Relaxed structures from a DFT study of O on C's site next to S on C's site in SiC (P63mc); 4H polytype, on the C site with 4 Si at 1.89 Å

They can include metastable forms, forms that only their symmetry keeps from distorting, and reference structures, such as a clean host or a free molecule. Many lattices were held, and may come from another functional. Learned potentials proposed many of the starting structures, and made any amorphous part.

A supercell with the defect (78 C, 1 O, 1 S and 80 Si atoms, charge +2), relaxed in r2SCAN:
160
Lattice="-6.1558 10.6622 0 7.6948 -2.6655 -10.0772 -12.3116 -5.3311 0" pbc="T T T"
Si -6.143 -5.313 -10.075
Si 0.007 -5.342 -10.076
Si -4.612 -2.628 -10.061
Si -6.175 -0.009 -10.061
Si -4.626 2.647 -10.076
O -2.571 0.024 -8.494
C -6.137 -5.294 -8.188
C -3.084 -5.285 -8.189
C -7.692 -2.658 -8.189
C -1.518 -2.661 -8.203
C 1.549 -2.676 -8.196
C 4.62 -2.656 -8.189
C -4.596 -2.54 -8.164
C -9.286 0.01 -8.189
C -6.302 0.012 -8.19
C 0.098 -0.025 -8.21
C 3.109 0.001 -8.193
C -4.672 2.623 -8.199
S -1.621 2.584 -8.197
C -10.783 2.691 -8.192
C -7.75 2.696 -8.195
C 1.573 2.672 -8.198
C -6.15 5.317 -8.189
C -3.097 5.339 -8.193
C -0.003 5.346 -8.192
Si -4.613 -6.192 -7.56
Si 0.017 -3.57 -7.56
Si -3.087 -3.503 -7.552
Si -7.772 -0.89 -7.551
Si -1.394 -0.927 -7.597
Si 1.609 -0.92 -7.557
Si 4.642 -0.873 -7.556
Si -9.266 1.789 -7.559
Si -6.259 1.782 -7.57
Si 3.118 1.771 -7.554
Si -7.714 4.466 -7.562
Si -3.081 7.126 -7.554
Si 0.006 7.141 -7.556
Si -6.139 -3.51 -7.548
Si 0.217 1.664 -7.487
Si -4.622 4.412 -7.547
Si 1.524 4.451 -7.545
Si -1.551 4.65 -7.482
Si -4.803 -0.761 -7.405
Si -3.577 1.313 -7.428
C -7.698 -6.223 -5.663
C -9.237 -3.557 -5.661
C -6.166 -3.56 -5.655
C -3.09 -3.541 -5.664
C -10.787 -0.89 -5.656
C -7.725 -0.893 -5.656
C -1.564 -0.874 -5.721
C 1.54 -0.894 -5.667
C -3.104 1.719 -5.655
C -12.318 1.777 -5.663
C -9.245 1.778 -5.666
C -6.173 1.764 -5.674
C 0.016 1.768 -5.652
C -10.776 4.448 -5.665
C -7.7 4.447 -5.669
C -4.616 4.426 -5.662
C -6.156 7.107 -5.67
C -3.081 7.105 -5.66
C -4.681 -0.922 -5.553
C -1.547 4.448 -5.646
Si -1.546 -2.667 -5.062
Si -1.553 2.646 -5.058
Si -7.701 2.665 -5.058
Si -9.237 5.341 -5.056
Si -6.156 5.327 -5.052
Si -9.233 -5.333 -5.033
Si -6.163 -5.338 -5.041
Si -10.758 -2.657 -5.018
Si -7.7 -2.667 -5.031
Si -4.64 -2.688 -5.007
Si -12.307 0.008 -5.021
Si -9.246 0.003 -5.035
Si -6.202 -0.005 -4.999
Si -3.11 -0.039 -4.996
Si -0.001 -0.013 -5.035
Si -13.852 2.668 -5.032
Si -10.778 2.67 -5.049
Si -4.638 2.652 -5.034
Si -3.096 5.334 -5.021
Si -4.618 7.993 -5.035
C -0.004 -0.002 -3.157
C -10.769 2.662 -3.158
C -7.676 2.658 -3.176
C -4.611 2.655 -3.154
C -1.539 2.661 -3.168
C -9.23 5.341 -3.162
C -6.143 5.329 -3.166
C -7.69 8.011 -3.173
C -9.237 -5.33 -3.149
C -10.773 -2.662 -3.142
C -7.695 -2.671 -3.145
C -4.62 -2.676 -3.13
C -12.313 0.004 -3.144
C -9.234 -0.002 -3.148
C -6.167 0 -3.126
C -3.073 -0.016 -3.129
C -13.848 2.667 -3.139
C -12.318 5.318 -3.146
C -3.077 5.331 -3.145
C -4.616 7.998 -3.15
Si -9.206 3.545 -2.599
Si -7.668 6.235 -2.571
Si -10.774 -4.44 -2.52
Si -7.699 -4.447 -2.518
Si -12.312 -1.771 -2.515
Si -9.229 -1.78 -2.515
Si -6.16 -1.783 -2.512
Si -3.077 -1.788 -2.514
Si -13.851 0.891 -2.512
Si -10.766 0.88 -2.532
Si -7.696 0.888 -2.52
Si -4.617 0.881 -2.514
Si -1.538 0.889 -2.516
Si -12.304 3.543 -2.515
Si -15.391 3.558 -2.516
Si -6.142 3.553 -2.539
Si -3.073 3.551 -2.524
Si -10.791 6.219 -2.545
Si -4.611 6.224 -2.52
Si -6.152 8.889 -2.523
C -9.171 3.548 -0.717
C -7.662 6.239 -0.663
C -10.777 -4.428 -0.628
C -9.221 -1.782 -0.624
C -6.151 -1.783 -0.619
C -12.304 -1.747 -0.615
C -13.848 0.896 -0.621
C -10.746 0.885 -0.631
C -7.681 0.89 -0.626
C -4.609 0.888 -0.623
C -1.534 0.904 -0.624
C -12.271 3.523 -0.574
C -15.389 3.563 -0.623
C -6.124 3.559 -0.642
C -3.065 3.56 -0.63
C -13.846 6.207 -0.623
C -10.787 6.218 -0.645
C -4.609 6.228 -0.626
C -9.23 8.885 -0.621
C -6.157 8.896 -0.628
Si -9.215 5.336 -0.297
Si -10.676 2.652 -0.136
Si -12.312 -5.316 -0.003
Si -10.773 -2.649 0
Si -15.383 0.004 -0.001
Si -9.21 -0.013 -0.014
Si -6.143 -0.005 -0.007
Si -3.07 0.009 -0.002
Si -7.636 2.662 -0.036
Si -4.59 2.665 -0.007
Si -15.403 5.34 -0.005
Si -6.132 5.329 -0.019
Si -10.768 8.003 -0.011
Si -7.692 8.014 -0.012
Si -4.623 8.005 0.001
